Calculated properties

## BiHfSe (space group No. 12)
r2SCAN+rVV10 results
magnitude of the Hf quadrupole coupling constant: 925 MHz
highest zero-field quadrupole resonance frequency of the Hf nuclei: 198 MHz
zz component of the Se electric-field-gradient tensor in its principal axis system: 3.42 ×10²¹ V/m²
selenium electric field gradient (EFG) asymmetry parameter: 0.92

## La3AlO (space group Pm-3m)
r2SCAN+rVV10 results
zz component of the La electric-field-gradient tensor in its principal axis system: -11.6 ×10²¹ V/m²
lanthanum electric field gradient (EFG) asymmetry parameter: 0.00
magnitude of the La quadrupole coupling constant: 58.0 MHz
highest zero-field quadrupole resonance frequency of the La nuclei: 12.4 MHz
zz component of the Al electric-field-gradient tensor in its principal axis system: 0.00 ×10²¹ V/m²
zz component of the O electric-field-gradient tensor in its principal axis system: 0.00 ×10²¹ V/m²

## NH4PO2N2H4 (space group No. 14)
r2SCAN+rVV10 results
mean atomic volume: 8 Å³ per atom

## Ba5Al5Si (space group No. 187)
r2SCAN results
intensity reflection coefficient at 450 nm: 49 %
intensity reflection coefficient at 550 nm: 49 %
intensity reflection coefficient at 633 nm: 51 %
intensity reflection coefficient at 650 nm: 51 %

## C10H14N2NiO6 (space group P21)
HSE06 results
calculated smallest valence-to-conduction band separation at the same k-point: 4.19 eV

## Pr(HCO2)3 (space group No. 160)
r2SCAN results
me* in the ab plane: 1.3 m0
electron effective mass along c: 1.6 m0

## Rb2RhBr2Cl4 (space group I4/mmm)
r2SCAN+rVV10 results
magnitude of the Cl quadrupole coupling constant: 39.9 MHz
highest zero-field quadrupole resonance frequency of the Cl nuclei: 20.0 MHz

## NaAu2F7 (space group C2/c)
r2SCAN results
average Bader volume of Na: 8.5 Å3
average Bader volume of Au: 17.8 Å3
average Bader volume of F: 15.2 Å3

## Y2AgO2 (space group No. 139)
r2SCAN results
reflectance trough wavelength: 550 nm
reflectance at the local minimum of the reflection spectrum: 21 %

## Zr6Zn23 (space group Fm-3m)
r2SCAN results
minimum Zn–Zn interatomic distance: 2.48 angstrom
minimum Zr–Zn interatomic distance: 2.91 angstrom

## TiRhAu (space group No. 63)
r2SCAN results
ρλ along the worst axis: 18.6 ×10⁻¹⁶ Ω m²

## LaPd2Au2Zn (space group No. 65)
r2SCAN results
hyperbolic window width: 0.00 eV
⟨ε2^inter⟩ (800–2500 nm): 31

## Al(SH)S (space group Cmc21)
r2SCAN+rVV10 results
average Bader charge of Al: 2.37 e
average Bader charge of H: 0.02 e
average Bader charge of S: -1.20 e

## CmB4O8 (space group C2/c)
HSE06 results
calculated Eg: 0.0 eV

## Cu4ZnSi (space group Cmcm)
r2SCAN results
mean atomic volume: 13 Å³ per atom

## Zr6TiGa2 (space group No. 189)
r2SCAN results
optical dielectric constant (real part, 633 nm): -2.8
optical dielectric constant (imaginary part, 633 nm): 23

## CsLiTcI6 (space group No. 149)
r2SCAN+rVV10 results
energy offset ΔE to the next same-spin valence band: 0.00 eV

## Ca3AgSn2 (space group Pnma)
r2SCAN results
average Bader charge of Ca: 1.35 e
average Bader charge of Ag: -0.81 e
average Bader charge of Sn: -1.62 e

## C20H14F4N4O2 (space group No. 2)
HSE06 results
calculated smallest valence-to-conduction band separation at the same k-point: 4.72 eV
calculated band gap including spin-orbit coupling: 4.57 eV

## TlScGeCl6 (space group No. 149)
r2SCAN+rVV10 results
hole effective mass mh* in the (001) plane: 2.9 m0
effective hole mass along the crystallographic c axis: 2.5 m0

## SrPbMnBr6 (space group No. 163)
r2SCAN+U+rVV10 results
me* in the ab plane: 0.81 m0
electron effective mass along c: 0.59 m0

## ZnGaAlTeSe3 (space group P1)
HSE06 results
calculated Eg: 2.6 eV

## ScCrIr4Ga2 (space group P4/mmm)
r2SCAN results
C11: 360 GPa
C12: 138 GPa
C13: 196 GPa
C33: 274 GPa
C44: 118 GPa
C66: 138 GPa

## K4BiSc3O8 (space group No. 166)
r2SCAN results
energy separation between the two highest valence bands: 1.52 eV